Relaxed structures from a DFT study of Re on Al's site in InAl3As4 (P-43m)

They can include metastable forms and reference structures, such as a clean host or a free molecule. Learned potentials proposed many of the starting structures, and made any amorphous part.

A periodic cell (Al17As24In6Re, charge -1, net moment 5 μB), relaxed in HSE06:
48
Lattice="-5.7807 -5.7807 5.7807 -5.7807 5.7807 5.7807 -5.7807 0 -11.5614" pbc="T T T"
As -7.269 -1.498 -10.034
Al -8.69 -0.022 -8.639
As -7.333 1.459 -7.261
As -10.045 4.258 -7.28
As -10.055 -1.539 -7.246
Al -8.648 -2.936 -5.762
In -11.573 -0.027 -5.757
In -5.792 -0.003 -5.78
Al -8.678 2.844 -5.774
As -9.996 -4.318 -4.275
As -7.279 -1.521 -4.259
As -10.064 1.481 -4.256
Re -11.557 -2.894 -2.877
Al -8.644 0.006 -2.866
Al -2.882 -0.012 -2.88
Al -11.555 2.869 -2.88
As -7.272 -4.285 -1.488
As -9.978 -1.489 -1.476
As -4.271 -1.516 -1.491
As -13.044 1.482 -1.503
As -7.256 1.521 -1.49
As -10.055 4.281 -1.507
Al -8.65 -2.883 0.02
In -17.311 -0.002 0.018
In -11.53 -0.027 -0.009
In -5.778 -0.012 0.015
Al -8.671 2.898 0
As -10.039 -4.29 1.509
As -13.05 -1.536 1.486
As -7.271 -1.512 1.542
As -10.048 1.512 1.515
As -4.273 1.496 1.511
As -7.273 4.267 1.512
Al -11.548 -2.895 2.875
Al -5.78 -2.896 2.927
Al -14.417 -0.022 2.88
Al -8.663 0.011 2.902
Al -11.559 2.883 2.902
Al -5.769 2.884 2.899
As -7.288 -4.289 4.294
As -10.053 -1.515 4.26
As -7.278 1.514 4.287
Al -8.674 -2.882 5.785
In -11.545 -0.012 5.783
Al -8.655 2.898 5.805
As -7.344 -1.486 7.276
As -10.071 1.519 7.293
Al -8.681 0.005 8.668
